| Crystal | Space group | System | Functional | Remark | Result |
|---|---|---|---|---|---|
| H at an interstitial site in amorphous In-Ga-Sn oxide (In:Ga:Sn = 4:1:1 at. ratio) | - | sample mean | HSE06 | a learned potential made the glass; not checked against measurements; the RPA puts such levels lower in energy; some of its traps are shallow in r2SCAN, and may ionise in a larger cell | transition level below conduction band (+1/-1, between each charge's most stable site) -0.83 eV |
| adsorbed C atom on N-precovered Ir(111), N precoverage 5.8 × 10¹⁴ cm⁻² | - | simulation cell of 1.03 nm² in the surface plane | optB88-vdW//rev-vdW-DF2 | the same calculation in rev-vdW-DF2 missed its lab check on clean surfaces | formation energy (against CH4(g) and H2(g)) 2.54 eV; change in adsorption energy from the clean surface (positive if weaker) 1.08 eV |
| bare Mo(110) | - | band of the rock of CH3 bonded to Ga (the higher in wavenumber of 2 such; one mode per cell) at the reacting site after the step GaMe3 → GaMe2* + Me*, 1.1 nm² cell | PBEsol | such values missed their lab check in r2SCAN+rVV10; the product may have lower forms | harmonic wavenumber 730 cm-1 |
| β-Si3N4(0001) with 6.0 NH2 and 6.0 NH per nm² | - | band of the N-H stretch of hydrogen-bonded NH2 bonded to Hf and Si (the higher in wavenumber of 2 such; one mode per cell) at the reacting site before the step N-HfCl2(NH2)* + NH3 → N-HfCl(NH2)2* + HCl (earlier: HfCl4 binds at N-H and loses Cl as HCl, then NH3 replaces the grafted group's Cl with NH2, releasing HCl), 1.5 nm² cell | r²SCAN+rVV10 | such values missed their lab check in r2SCAN+rVV10 | harmonic wavenumber 3365 cm-1; harmonic wavenumber with D in place of H 2442 cm-1 |
| Ti-site Mo at the (113) twin boundary in the C54 phase of TiSi$_2$ | - | substituting on the most compressed Ti site, one solute atom per 0.72 nm², with a the shortest axis and c the longest | r2SCAN | not checked against measurements | segregation energy from a substitutional site in bulk TiSi2 (negative if bound) 0.27 eV |
| Al$_7$GaN$_8$ | Cm | Ce$_{\mathrm{Ga}}$ center, chemically ordered alloy | DD-RSH-CAM | less sure for a partly filled d or f shell; not checked against measurements | transition level above valence band (+1/0) 3.21 eV; transition level below conduction band (+1/0) 2.78 eV |
| amorphous In$_2$O$_3$ capped with amorphous HfO$_2$ | - | Hf atom (bonded to 6 O at 1.94 to 2.22 Å; 2.4 Å from the defect's centre; 0.7 Å into the amorphous HfO2 from the interface) at an O vacancy (charge +2; 1.3 Å into the amorphous In2O3 from the interface) in a stack | PBEsol ΔSCF on HSE06 geometries | atoms' shifts narrowly missed their lab check; one small model of the interface; includes a wider rearrangement of the stack; the frozen core made Hf's shifts 21% too large in test molecules | core-level Hf 4f binding-energy shift (relative to the same atom without the defect) 0.07 eV; initial-state part of the Hf 4f shift (relative to the same atom without the defect) 0.03 eV; final-state (screening) part of the Hf 4f shift (relative to the same atom without the defect) 0.04 eV |
| the aqueous cleavage of the Si-C bond of SiF3-CH=CH2 (a cluster model of a low-k film, as made or after a plasma) by acid hydrolysis with H3O⁺ | - | 3 further explicit waters, etchant at 1 mol/L, associative path | r²SCAN-D4/SMD//B3LYP-D4 | this method missed its lab check; probably too high, as the hydronium must stay beside the bond | Gibbs energy of the reactant complex relative to the separated reactants (25 °C) 35.1 kJ/mol; Gibbs energy of the intermediate relative to the separated reactants (adduct, 25 °C) 54.5 kJ/mol; Gibbs energy of the second transition state relative to the separated reactants (Si-O forms, Si-C breaks and 2 H transfers, 25 °C) 124.0 kJ/mol; Gibbs energy of the product complex relative to the separated reactants (25 °C) -42.3 kJ/mol |
| amorphous 5:1:6 indium-gallium-zinc oxide | - | In atom (bonded to 6 O at 2.09 to 2.52 Å), pristine structure from quench run 6 | r2SCAN | such values missed their lab check, which had only other elements; a learned potential made the glass | quadrupole coupling C_Q of ¹¹⁵In 241 MHz; field-gradient asymmetry η 0.67 |
| gas-phase dissociative electron attachment e⁻ + GeH3(OtBu) → GeH3⁻ + OtBu | - | - | CCSD(T)//ωB97X-D3(BJ) | not checked against measurements | thermochemical threshold energy at 0 K 2.22 eV |
| near-interfacial O_i defect in the SiO$_2$-on-Si(001) structure (model #3) | - | d = 0.1 Å into Si from interface 1, 2-fold Si coordination for q = 0, 2-fold for q = -2 | r2SCAN | one site in one model; one charge is only metastable; its rebonding leaves an atom further out short of a bond; the same calculation in HSE06 missed its lab check | transition level above valence band of Si (0/-1) 3.44 eV; transition level above valence band of Si (0/-2) 2.13 eV; transition level above valence band of Si (-1/-2) 0.82 eV |
| Mg3CdTe4 | P-43m | Bi on Mg's site, an ordered alloy, in the growth that favours it most, with chemical potentials relative to the elements of 0 eV for Bi and -1.61 eV for Mg | r²SCAN+rVV10 with HSE06 band edges | not checked against measurements | formation energy with Fermi level in mid gap 1.02 eV |
| gas-phase addition Mo((CH3)3CN)2Cl2 + SiH4 → MoH(SiH3NC(CH3)3)((CH3)3CN)Cl2 | - | - | transition-state theory with Eckart tunneling on r²SCAN-D4//ωB97X-D3(BJ) | not checked against measurements; may be far slower at low pressure | log10 of the rate constant in cm³ molecule⁻¹ s⁻¹ (100 °C, high-pressure limit) -24.7; log10 of the rate constant in cm³ molecule⁻¹ s⁻¹ (200 °C, high-pressure limit) -22.5; log10 of the rate constant in cm³ molecule⁻¹ s⁻¹ (300 °C, high-pressure limit) -21.1; log10 of the rate constant in cm³ molecule⁻¹ s⁻¹ (400 °C, high-pressure limit) -20.0 |
| clean Cu$_2$O(111) slab | - | C atom (in C13H17HfO; bonded to 3 C and Hf; one of 2 alike) of reacted Hf(MeCp)2Me(OMe) (split into C13H17HfO (on O) and CH3 (on Cu)), areal coverage of 0.81 per square nanometer | r²SCAN+rVV10 | another termination may be more stable; the surface is metastable, as it has a lower form; includes a rearrangement of the slab; other products may be lower | shortest bond length C-C 1.41 Å; longest bond length C-C 1.49 Å; bond length C-Hf 2.58 Å; height above the adsorbate-free surface's top heavy atom 2.7 Å |
| the reaction Ru(CH2CHCH2)2(cod)* → Ru(CH2CHCH2)(CH2CHCH)(cod)* + H* on Ru(0001) precovered with 7.5 O per nm² | - | 1.59 nm² cell, cod: 1,5-cyclooctadiene | r²SCAN+rVV10//rev-vdW-DF2 | the same calculation in rev-vdW-DF2 missed its lab check on clean surfaces' barriers; any barrier to entering the layer is left out | energy of the transition state relative to the gas-phase reactant -1.14 eV |
| hafnium silicate | I4$_1$/amd | Al$_{\mathrm{Si}}$–Ti$_{\mathrm{Hf}}$ complex, charge +2, spin 3/2, about C1 symmetry, nucleus: O with 1 Si at 1.63 Å, 1 Hf at 2.27 Å and 1 Ti at 2.30 Å, 4.04 Å from the atom with the most spin | r²SCAN on HSE06 geometries | - | quadrupole coupling eQVzz/h of ¹⁷O 4.05 MHz; net spin on the atom (in its Voronoi cell) 0.357 electrons |
| HfB2 | P6/mmm | interstitial Rh | optB86b-vdW on r²SCAN geometries | not checked against measurements; may not be converged with the cell's size; it pushes an atom of B off its site | solution energy (against bulk Rh) 8.12 eV |
| α-alumina | - | Ni$_{\mathrm{Al}}$ center, charge -2, spin 1/2, about C1 symmetry, nucleus: Ni with 4 O at 1.97 to 2.24 Å, part of the defect and with the most spin | PBEsol on HSE06 geometries | transition-metal guests' couplings missed their lab check; the orbital term is left out, and may be large | axial ⁶¹Ni hyperfine coupling b (A∥ = a + 2b) -70.6 MHz |
| hydroxylated monoclinic ZrO$_2$($\bar{1}$11) surface (4.5 bridging OH/nm²) | - | Zr atom (in C7H12NZr; bonded to H, N and 5 C, and to 2 O of the surface) of the adsorbed product of the step O-Zr(C5H5)(NMe2)2* → O-ZrH(C5H5)(NMe2)* + MeN=CH2 (earlier: ZrCp(NMe2)3 binds at O-H and loses NMe2 as HNMe2), areal coverage of 0.75 per square nanometer | r²SCAN ΔSCF on r²SCAN+rVV10 geometries | its lab check passed, but had no case like this; the product may have lower forms; less sure for a transition metal in a compound | core-level Zr 3d5/2 binding-energy shift (relative to the substrate's own line) -0.68 eV; initial-state part of the Zr 3d5/2 shift (relative to the substrate's own line) -0.52 eV; final-state (screening) part of the Zr 3d5/2 shift (relative to the substrate's own line) -0.16 eV |
| baddeleyite-type hafnium oxide | - | C$_{\mathrm{O}}$–Va$_{\mathrm{O}}$ complex, 4-fold Hf-coordinated O site (mean distance 2.20 Å) and 3-fold Hf-coordinated O site (mean distance 2.08 Å), total magnetic moment 0 μB for q = +2 and 1 μB for q = +1, metastable configuration for q = +1 | HSE06 | it has rearranged away from the named sites; one charge is never the lowest (negative U); one vibration describes it poorly; such barriers missed their lab check, and real ones can be far lower | Marcus capture barrier (electron capture at charge +2) 0.00 eV |
| decomposition of SiHCl$_3$* to SiCl$_3$* + H* on the Ni/Si termination of NiSi(111) in the presence of preadsorbed nickel (7.8 atoms/nm²) | - | simulation cell of 1.16 nm² in the surface plane | harmonic transition-state theory on r²SCAN+rVV10//rev-vdW-DF2 | the same calculation in rev-vdW-DF2 missed its lab check on clean surfaces' barriers; an adsorbed state may be short-lived; it may split as it lands; no saddle, as the path falls straight to the products; may be too fast, as any rise to the separated fragments isn't counted | log10 of the forward rate constant in s⁻¹ (200 °C) 11.5; log10 of the forward rate constant in s⁻¹ (300 °C) 11.7; log10 of the forward rate constant in s⁻¹ (400 °C) 11.8 |
| 4H-silicon carbide | - | As$_{\mathrm{Si}}$–Be$_{\mathrm{Si}}$ complex, 4H polytype, charge 0, spin 1/2, on the hexagonal site of Si and the quasi-cubic site of Si, about C1 symmetry, nucleus: Si with 4 C at 1.86 to 1.90 Å, 1.86 Å from the atom with the most spin, the highest in isotropic coupling's size of 3 such | HSE06 | - | net spin on the atom (in its Voronoi cell) 0.006 electrons; net s spin on the atom (in its PAW sphere) -0.003 electrons; net p spin on the atom (in its PAW sphere) -0.005 electrons; net d spin on the atom (in its PAW sphere) 0.010 electrons |
| zinc-blende gallium arsenide | - | Au$_{\mathrm{Ga}}$ center, spin state with total moment 3 μB for defect charge +1 and 2 μB for defect charge 0 | HISS | the spin is unsure; this method missed its lab check | transition level above valence band (+1/0) 0.03 eV; transition level below conduction band (+1/0) 1.69 eV |
| HZO | Pc | Y$_{\mathrm{Hf}}$–H$_{\mathrm{i}}$ complex, polar orthorhombic phase, Hf and Zr in alternate (001) planes, charge +1, spin 1/2, about C1 symmetry, nucleus: O with 2 Zr at 2.08 to 2.15 Å, 1 Hf at 2.17 Å and 1 Y at 3.06 Å, 2.74 Å from the atom with the most spin | r²SCAN on HSE06 geometries | - | quadrupole coupling eQVzz/h of ¹⁷O 0.75 MHz; net spin on the atom (in its Voronoi cell) 0.060 electrons |
| gaseous Co(Me-amd)2 | - | 10 Pa in 100 Pa of N2, Me-amd: N,N'-dimethylacetamidinate | unimolecular rate theory on ωB97M-V//PBE0-D3(BJ) | this method missed its lab check on main-group rates; a ground state's spin is unsure | log10 of an upper bound on the total one-step unimolecular decomposition rate in s⁻¹ (100 °C) -16.2; log10 of an upper bound on the total one-step unimolecular decomposition rate in s⁻¹ (200 °C) -8.4; log10 of an upper bound on the total one-step unimolecular decomposition rate in s⁻¹ (300 °C) -3.3; log10 of an upper bound on the total one-step unimolecular decomposition rate in s⁻¹ (400 °C) 0.2 |
| cobalt cluster (n = 2) on a bare GaN(10$\bar{1}$0) substrate | - | most stable structure located, not reacted with the substrate | HSE06+D3(BJ)//r²SCAN+rVV10 | the same calculation in r2SCAN+rVV10 missed its lab check; the intact adatom is only metastable | binding energy per atom against isolated adatoms (positive if bound) 0.03 eV; energy to detach one atom as an isolated adatom 0.05 eV |
| bare w-ZnO(10$\bar{1}$0) | - | ordered monolayer of the amine C10H6F17N (R-NH2 → RNH2*, R = 1H,1H,2H,2H-perfluorodecyl), 2.39 molecules/nm², 2 per cell | optB88-vdW on rev-vdW-DF2 geometries | not checked against measurements | reaction energy per molecule (from the uncoated surface and the gas, negative if favourable) -2.70 eV |
| O interstitial near the a-Al$_2$O$_3$/β-Ga$_2$O$_3$($\bar{2}$01) interface | - | 0.7 Å into the β-Ga2O3 from interface 1, bonded to 1 Al + 1 Ga + 1 O at charge +1, bonded to 3 Al at charge -2, Fermi level at the VBM of β-Ga2O3, against O2 molecules | HSE06 | one site in one model; the defect moves or rebonds away from this site; its depth differs with its charge; not checked against measurements | formation energy (charge -1) 5.22 eV; formation energy (charge -2) 8.07 eV |
| bare rutile SnO2(110) | - | ordered monolayer of the carboxylic acid C13H23F3O2 (R-COOH → RCOO* + H*, R = 12,12,12-trifluorododecyl, H* on a surface anion) | BEEF-vdW on rev-vdW-DF2 geometries | not checked against measurements; sensitive to the slab's thickness; a small difference, which magnifies errors; at one density or more, not every molecule is bonded to the surface; at one density or more, protons moved, so the layer isn't quite the equation's product | reaction energy per added molecule (on going from 3.11 to 4.66 per nm², negative if favourable) -1.0 eV |
| amorphous indium zinc oxide with an atomic In:Zn ratio of 1:2 | - | O atom (neighbours In at 2.08 Å (which has 5 O), In at 2.15 Å (6 O), In at 2.16 Å (6 O); 2.51 Å from the defect) at interstitial H (charge -1; as H on metal; nearest metals In at 1.9 Å, Zn at 2.0 Å, In at 2.2 Å, In at 3.2 Å and In at 3.2 Å) | r2SCAN | not checked against measurements; a learned potential made the glass; usually not the lowest form at this charge; without the cell's charged background, about 0.2 eV higher per unit of positive charge; with the core hole its sign may differ | initial-state O 1s binding-energy shift (relative to its element's mean in the defect-free film) -0.96 eV; initial-state O 1s binding-energy shift (relative to the same atom without the defect) -0.48 eV |
| Sn on Ru's site in amorphous Ru80P20 | - | mean over sites | RPBE on r²SCAN geometries | the same calculation in r2SCAN missed its lab check; a learned potential made the glass; some hops end in hardly any well; only 2 sites gave a value; sites were chosen for an easy hop of the host's atom | activation energy of the vacancy hop relative to Ru's own (barrier difference less binding) -0.67 eV |
| gaseous Ni(OH)(dmamp) | - | name: (1-dimethylamino-2-methyl-2-propoxo)(hydroxo)nickel | ωB97M-V//ωB97X-D3(BJ) | - | ground-state spin multiplicity 3 |